First-principles data

Q: What does HSE06-D3(BJ)//r²SCAN+rVV10 give for the reaction SiCl2(g) + H* → SiHCl2* (insertion in a surface bond) at a surface Si atom on H-terminated Si(001)-(2×1) under −3.0% in-plane strain (2.22 nm² supercell) (remark: not checked against measurements)?
A: The adsorption energy before reaction (negative if bound) is -0.86 eV and the reaction energy (from the separated reactants to the product) is -2.15 eV.

Task: estimate the PBEsol result for Cr replacing B (Cr_B) in zinc-blende boron phosphide (uncharged, 3 unpaired e⁻) (remark: rough, as its electronic state depends on the k-points; sensitive to a small gap between the defect's levels).
Answer: stretching force constant between Cr and P (the 4 nearest P) 14.2 eV/Å²

Q: What does rev-vdW-DF2 give for the cleavage of adsorbed SiIN(C(CH3)(NCH3))(CH3) into surface-bound N,N'-dimethylacetamidinate and SiI on the silicon-terminated (011) face of IrSi (axes chosen so that b < a < c) (Me-amd: N,N'-dimethylacetamidinate)?
A: The N-Si distance in the transition state (breaking bond) is 2.44 Å, the magnitude of the transition state's imaginary frequency (rigid slab) is 81 cm-1, the net Bader charge on the adsorbate in the transition state is -0.14 e and the zero-point correction to the forward barrier is -0.06 eV.

Task: estimate the rev-vdW-DF2 on r²SCAN+rVV10 geometries result for the reaction Si-Si + HF → Si-F + H-Si of one molecule with one Si-Si bond in amorphous SiOₓ with x = 1.5 (modelled as Si44O66) (at one 2.32 Å bond picked as typical, with the attacked Si bonded to 3 O and 1 Si, and the leaving Si to 2 O and 2 Si at angles of 97°, 109° and 130° to the bond) (remark: not checked against measurements; the glass is a bond-switching model).
Answer: energy of the molecule beside the bond before it reacts (relative to the free gas and the empty glass) 0.00 eV

Task: estimate the HSE06 on r²SCAN geometries result for a Zn atom (bonded to 5 O; 3.82 Å from the defect) at an O vacancy (charge +2; the missing O was bonded to 3 In and 1 Ga; nearest metals In at 2.3 Å, In at 2.3 Å, Ga at 2.5 Å, In at 2.6 Å and In at 3.4 Å) in amorphous In-Ga-Zn oxide (In:Ga:Zn = 5:1:3) (remark: such values missed their lab check; a learned potential made the glass).
Answer: quadrupole coupling C_Q of ⁶⁷Zn -7.4 MHz

Q: What does RPBE//rev-vdW-DF2 give for atomic Zn adsorbate/Ni(111) system (remark: the same calculation in rev-vdW-DF2 missed its lab check)?
A: The adsorption energy (negative if bound) is -1.06 eV and the formation energy (against Zn(s)) is -0.34 eV.

Task: estimate the RPBE on rescaled r²SCAN geometries result for a free-standing 0.64 nm thick (100) film of TiN in Fm-3m (3 atomic layers, with 5.6 O atoms/nm² adsorbed in an ordered layer on the top face) (remark: partly reconstructed from the ideal cut).
Answer: density of states at the Fermi level (per atom of the conductor) 0.380 states/(eV atom)

Task: estimate the transition-state theory on rev-vdW-DF2//r²SCAN+rVV10 result for dimethylbis(methylcyclopentadienyl)hafnium adsorbed on clean Pt(111) (cell footprint 1.07 nm², gas pressure set to 10 Pa) (remark: this method missed its lab check on desorption; a lower, reacted state exists; its electronic state is in doubt).
Answer: log10 of the equilibrium fractional coverage by the intact molecule, ignoring reactions (250 °C) -0.2

Task: estimate the r2SCAN result for a Si dangling bond (backed by two Si and one O) with As in place of the Si near the interface of HfO2/SiO2 on Si(001) (0.6 Å beneath the top (001) surface of Si in contact with SiO2, interface 1) (remark: one site in one model; one charge is only metastable; the same calculation in HSE06 missed its lab check).
Answer: transition level above valence band of Si (0/-1) 1.07 eV, transition level above valence band of Si (0/-2) 0.98 eV and transition level above valence band of Si (-1/-2) 0.88 eV

Task: estimate the r2SCAN result for the asymmetric (0 1 -3)/(0 2 -1) GB (θ = 44°) in NiSi with the MnP structure (remark: not checked against measurements).
Answer: grain boundary energy 0.96 J/m²

Task: estimate the PBEsol result for Si-substituted anatase TiO2 (1 Si on Ti sites per 8 formula units) ((101) film at -2% biaxial strain, space group Cm, the ideal anatase cell's axes, single domain at 0 K and fixed strain) (remark: the same calculation in r2SCAN+rVV10 missed its lab check).
Answer: mean static permittivity 34.3, static permittivity normal to the film 46.0, static permittivity along a 46.3, static permittivity along b 33.3 and static permittivity along c 23.4

Q: What does RPBE-D3//r²SCAN+rVV10 give for atomic Cl adsorbed on α-cristobalite SiO2(101) with 4.9 F per nm² (coverage 0.61 per nm²) (remark: not checked against measurements)?
A: The adsorption energy (negative if bound) is -0.17 eV and the adsorption energy (against half a free Cl2 molecule) is 1.12 eV.

Q: What does scalar-relativistic LDA give for a neutral W atom interacting with a neutral Os atom in vacuum (most stable electronic state found, E = 0 for the dissociated atoms) (remark: not checked against measurements; lacks spin-orbit coupling, which matters here)?
A: The interaction energy (1.8 Å apart) is -5.331 eV and the interaction energy (2 Å apart) is -7.291 eV.

Task: estimate the LAK on r²SCAN geometries result for an O atom (bonded to 2 In and 1 Ga; to 3 In and 1 Ga without the defect; 3.19 Å from the defect) at interstitial H (charge -1; as H on metal; nearest metals In at 1.8 Å, In at 2.5 Å, In at 2.9 Å, Zn at 3.3 Å and Zn at 3.5 Å) in amorphous oxide with a metal composition of In:Ga:Zn = 4:1:1 (remark: such values missed their lab check; a learned potential made the glass; usually not the lowest form at this charge; includes a lasting rearrangement of the glass).
Answer: quadrupole coupling C_Q of ¹⁷O 3.39 MHz

Q: What does HSE06 on r²SCAN geometries give for an extra Ru atom in amorphous In2O3 (Fermi level at mid-gap) (remark: not checked against measurements; a learned potential made the glass; charge or spin leaves the guest in some cells; an electronic state is unsure)?
A: The most stable charge state is 4 e.

Q: What does PBE0-D3(BJ)/SMD//B3LYP-D4 give for the aqueous cleavage of the Si-Si bond of Si(SiH3)F2-SiH3 (a cluster model of silicon) by two HF (3 further explicit waters, etchant at 1 mol/L, its parts already together, associative path) (remark: this method missed its lab check; the change with temperature is unreliable)?
A: The log10 of the Eyring rate per bond in s⁻¹ (80 °C, 1 mol/L of preassociated etchant) is -2.4.

Q: What does transition-state theory on r²SCAN+rVV10 give for the reaction MoCp2H2 → C10H11Mo* + H* (by C-H scission; MoCp2H2 = bis(cyclopentadienyl)dihydridomolybdenum) on bare Ru(0001) (1.01 nm² cell, gas at 10 Pa) (remark: this method missed its lab check on sticking probabilities; crowded by its periodic images; the adsorbed molecule has a nearly broken bond)?
A: The Arrhenius activation energy of the reaction from the adsorbed state (250 °C) is 0.76 eV, the log10 of the prefactor of the reaction from the adsorbed state in s⁻¹ (250 °C) is 13.1 and the log10 of the rate constant of the reaction from the adsorbed state in s⁻¹ (250 °C) is 5.8.

Task: estimate the PBE0-D3(BJ)//ωB97X-D3(BJ) result for dissociative electron attachment to gas-phase TaH producing Ta⁻ and H (remark: not checked against measurements; includes a large, rough spin-orbit shift; a ground state's spin is unsure; an atom's spin-orbit lowering may be too small).
Answer: thermochemical threshold energy at 0 K 2.18 eV

Q: What does r²SCAN+rVV10 give for a surface O atom (bonded to 2 Ga, and to Hf of the adsorbate; 1.8 Å below the adsorbate-free surface's top heavy atom) beside the adsorbed product of the step O-H* + HfCl4 → O-HfCl3* + HCl on OH-terminated β-Ga2O3(010) with 5.8 terminal and 5.8 bridging hydroxyls per nm² (adsorbed at an areal density of 0.73/nm²) (remark: the product may have lower forms)?
A: The shortest bond length O-Ga is 1.85 Å, the longest bond length O-Ga is 1.94 Å and the bond length O-Hf (to the adsorbate) is 2.04 Å.

Task: estimate the LAK on r²SCAN geometries result for an In atom (bonded to 6 O; 3.75 Å from the defect) at interstitial H (charge +1; as a hydroxyl; nearest metals In at 2.6 Å, In at 2.6 Å, In at 2.7 Å, In at 3.1 Å and In at 3.3 Å) in amorphous In2O3 (remark: such values missed their lab check, which had only other elements; a learned potential made the glass).
Answer: quadrupole coupling C_Q of ¹¹⁵In -235 MHz

Q: What does r²SCAN+rVV10 + transition-state theory with a kT/h prefactor give for O-vacancy defect near the interface of an amorphous HfO2 film on amorphous InGaZnO4 (0.5 Å into the amorphous InGaZnO4 from interface 2, total charge 0, reaction: the O vacancy + H2 → 2 H on its cations) (remark: one path at one site in one model; the H2 is bound to the site; not checked against measurements)?
A: The log10 of the zero-point-corrected reverse rate per second (at 125 °C) is 5.2 and the log10 of the zero-point-corrected reverse rate per second (at 400 °C) is 8.6.

Task: estimate the RPBE//rev-vdW-DF2 result for dissociation of adsorbed AlH3(N(CH3)3) into adsorbed AlH2(N(CH3)3) and an adsorbed H atom on the Al/Co-terminated (110) surface of CoAl (remark: it probably has a faster way to split).
Answer: activation barrier from the adsorbed reactant 0.04 eV and energy of the transition state relative to the gas-phase reactant -2.44 eV

Task: estimate the PBEsol on HSE06 geometries result for a B interstitial (B_i) in monoclinic hafnia in P21/c (charge -2, spin 1/2, about C1 symmetry, nucleus: Hf with 7 O at 2.12 to 2.34 Å and 1 B at 2.26 Å, 2.26 Å from the atom with the most spin) (remark: hardly checked against measurements for such a metal; this charge is never the stable one; the orbital term is left out, and may be large; the isotropic part lacks core polarization).
Answer: isotropic ¹⁷⁷Hf hyperfine coupling a 14.5 MHz and axial ¹⁷⁷Hf hyperfine coupling b (A∥ = a + 2b) 3.00 MHz

Task: estimate the HSE06 on r²SCAN geometries result for an O atom (bonded to 1 In, 1 Ga and 1 Zn; 3.20 Å from the defect) at an O vacancy (charge 0; the missing O was bonded to 3 In; nearest metals In at 1.8 Å, In at 2.0 Å, In at 2.6 Å, Ga at 3.4 Å and Ga at 4.0 Å) in amorphous In-Ga-Zn oxide (In:Ga:Zn = 1:2:1) (remark: such values missed their lab check; a learned potential made the glass; includes a lasting rearrangement of the glass).
Answer: quadrupole coupling C_Q of ¹⁷O 5.39 MHz

Q: What does HSE06 give for Hf0.5Zr0.5O2 (Pca2₁) doped with Si at 3.12% of the cation sublattice (cell and ions relaxed to zero stress, single Zr16Hf15SiO64 SQS cell, single-domain state, 1 along the long axis, 3 along P measured from the fluorite phase) (remark: not checked against measurements)?
A: The piezoelectric constant e33 is -1.11 C/m², the piezoelectric constant e31 is -1.92 C/m², the piezoelectric constant e32 is -1.54 C/m², the piezoelectric constant e15 is -0.26 C/m² and the piezoelectric constant e24 is 0.65 C/m².

Q: What does PBEsol ΔSCF on r²SCAN geometries give for interstitial Mo in 4H-SiC in P63mc (4H polytype, charge 0, atom: C with 4 Si at 1.87 to 2.02 Å and 1 Mo at 2.31 Å, 2.3 Å from the defect) (remark: such values missed their lab check)?
A: The core-level C 1s binding-energy shift (relative to the same site in the perfect crystal) is 0.39 eV and the core-level C 1s binding-energy shift (relative to the mean over C's sites in the perfect crystal) is 0.41 eV.

Task: estimate the r²SCAN+rVV10 result for the reaction O-H* + O-Zr(NEtMe)3* → (O)2Zr(NEtMe)2* + HNEtMe (later ligand exchange; following O-H* + Zr(NEtMe)4 → O-Zr(NEtMe)3* + HNEtMe; the grafted Zr is bonded to one O and one OH of the surface) on OH-covered a-InGaZnO4 with 6.9 OH nm⁻² (1.16 nm² supercell) (remark: one patch of a glass that a learned potential made; the saddle covers only a later part of the step; the saddle may be that of another motion).
Answer: zero-point correction to the activation barrier (from the start of the path) 0.02 eV

Task: estimate the r2SCAN result for a F interstitial (F_i) in tantalum disilicide (TaSi2) in P6222 (energetically preferred site, F with 1 Si and 2 Ta neighbors, HF as the F source, H2 released) (remark: not checked against measurements).
Answer: solution energy (without zero-point energy) 3.73 eV and solution energy (with zero-point energy) 3.70 eV

Q: What does PBE0-D3(BJ)//ωB97X-D3(BJ) give for gaseous Rh(Me-amd)(CO) (name: carbonyl(N,N'-dimethylacetamidinato)rhodium) (remark: not checked against measurements; lacks the spin-orbit correction)?
A: The anion vertical detachment energy is 1.72 eV.

Task: estimate the PBEsol result for HfO2 (Pca2₁) doped with Si at 6.25% of the cation sublattice (film orientation (001), biaxial strain 0%, one Hf30Si2O64 SQS, switching path: uniform, via Pbcm, oxygen through the cation planes) (remark: not checked against measurements).
Answer: switching barrier 200.1 meV per formula unit, energy of the reversed state relative to the start, with the dopants left in place 0.3 meV per formula unit and spontaneous polarization (half the charge switched along c) 80.5 μC/cm²

Task: estimate the PBEsol result for monoclinic P21/c Hf0.5Zr0.5O2 doped with 6.25% Si on the cation sites (epitaxially strained to the (001) plane of the polar phase at -3% biaxial strain, in its own lowest-energy orientation, single Hf15Zr15Si2O64 SQS) (remark: not checked against measurements; the monoclinic phase is strongly distorted).
Answer: shortest edge of the pseudocubic cell 4.867 Å, middle edge of the pseudocubic cell 5.124 Å and longest edge of the pseudocubic cell 5.434 Å

Q: What does HSE06 give for a N interstitial (N_i) in HZO (HfZrO4) in Cmmm (remark: a lower state may be missing; a charge may not be stable; the host's gap may be too narrow; this method missed its lab check)?
A: The transition level above valence band (+2/+1) is 1.87 eV, the transition level below conduction band (+2/+1) is 3.45 eV, the transition level above valence band (+1/0) is 1.91 eV, the transition level below conduction band (+1/0) is 3.41 eV, the transition level above valence band (0/-1) is 2.13 eV and the transition level below conduction band (0/-1) is 3.19 eV.